{"compound": "InSb (110) [F4̄3m] on top of KAuO₂ (011) [Pmmm]", "method": "r2SCAN+rVV10", "work of separation [J/m²]": 0.53, "shortest distance across [Å]": 2.40, "interface dipole [eV]": 1.07}
{"compound": "NiAl (110) [Pm3̄m] on top of AuSn (101̄1) [P6₃/mmc]", "method": "r2SCAN+rVV10", "work of separation [J/m²]": 2.06, "shortest distance across [Å]": 2.49, "contact potential [eV]": 0.47}
{"compound": "I-4 ZnGa2Se4(100) on P-4m2 AlInP2(001) [zincblende (100)]", "method": "r2SCAN+rVV10", "work of separation [J/m²]": 0.54, "shortest distance across [Å]": 2.30, "interface dipole [eV]": 1.31}
{"compound": "SiC (100) [F4̄3m] on top of SrS₂ (001) [I4/mcm]", "method": "r2SCAN+rVV10", "work of separation [J/m²]": 3.68, "shortest distance across [Å]": 1.86, "interface dipole [eV]": 0.88}
{"compound": "P-3m1 HfSe2(0001) on P3121 BaZnO2(10-10)", "method": "r2SCAN+rVV10", "work of separation [J/m²]": 0.37, "shortest distance across [Å]": 2.57, "interface dipole [eV]": -0.23}
{"compound": "R-3c Ga2O3(0001) on P-3c1 Mg4Ta2O9(0001)", "method": "r2SCAN+rVV10", "work of separation [J/m²]": 2.49, "shortest distance across [Å]": 2.10, "interface dipole [eV]": 2.31}
{"compound": "Al (111) [Fm3̄m] on top of BaGeF₆ (112̄0) [R3̄m]", "method": "r2SCAN+rVV10", "remark": "this method failed a lab check: work of separation", "work of separation [J/m²]": 0.28}
{"compound": "Ti₅Si₃ (101̄0) [P6₃/mcm] on top of GdSb (100) [Fm3̄m]", "method": "r2SCAN+rVV10", "work of separation [J/m²]": 2.30, "shortest distance across [Å]": 2.66, "contact potential [eV]": -0.41}
{"compound": "Fm-3m Co2FeGa(110) on Pm-3m CoGa(110)", "method": "r2SCAN+rVV10", "work of separation [J/m²]": 4.76, "shortest distance across [Å]": 2.42, "contact potential [eV]": -0.28}
{"compound": "PtAl (111) [P2₁3] on top of CaO₂H₂ (0001) [P3̄m1]", "method": "r2SCAN+rVV10", "remark": "this method failed a lab check: work of separation", "work of separation [J/m²]": 0.88}
{"compound": "Sb₂Te (0001) [P3̄m1] on top of TlI (001) [Cmcm]", "method": "r2SCAN+rVV10", "remark": "this method failed a lab check: work of separation", "work of separation [J/m²]": 0.28}
{"compound": "Pd₃Sn (111) [Pm3̄m] on top of LaGaO₃ (110) [Pnma]", "method": "r2SCAN+rVV10", "remark": "this method failed a lab check: work of separation", "work of separation [J/m²]": 0.97}